First-principles data

CsSbO3 (R-3) by r2SCAN+rVV10 -> volumetric mass density 5.43 g/cm³, signed distance to the hull of all other phases (positive above) -1 meV per atom, cohesive energy per atom 4.19 eV atom⁻¹
Fe2IrSi (F-43m, No. 216) by DFT (r2SCAN) -> volumetric mass density 11.31 g/cm³, signed distance to the hull of all other phases (positive above) 29 meV per atom, cohesive energy per atom 5.65 eV atom⁻¹, density of states at the Fermi level 0.41 per eV per atom